LDA predicts that the (010) surface of In2Al2BAs5 (space group Cm) (4.0 Å film) has an IP of 5.5 eV.
rev-vdW-DF2 gives MoVTe4 (space group Pmma) an a-axis length of 13.54 Å, a lattice parameter b of 3.560 Å, a c-axis lattice parameter of 6.177 Å, a D_calc of 7.329 g cm⁻³, a mean distance to the closest neighbouring atom of 2.692 Å and a mean interlayer d-spacing of 6.771 Å.
vdW-DF-cx gives V substituting for Mo in WMoSi4 (space group Fddd) (1 in 4) (remark: doubtful: it includes the strain energy of another functional's geometry) a substitution energy of 0.1 eV.
SevenNet-0 (machine-learned potential) gives TiGeSb(100) (space group P4/nmm) (3.7 Å thick) a specific surface energy of 0.8 J/m².
PBE predicts that Ca2Al3As3 (space group P4mm) has a density of states within about 0.4 eV of the Fermi energy of 0.264 states/eV per atom.
AM05 gives Ti2Pt2GeSi (space group R3m) an electron effective mass of 0.55 m₀.
PBEsol predicts that a (110) slab of Ac (~10 Å thick, outermost Ac replaced by Y) has a work function Φ of 3.1 eV.
MACE-MPA-0 (machine-learned potential) gives Ga3NSb2 (space group I-4m2) (remark: doubtful: it relaxed to a cell whose proportions differ from the given one's by over 8%) a cell volume per atom of 22 Å³/atom.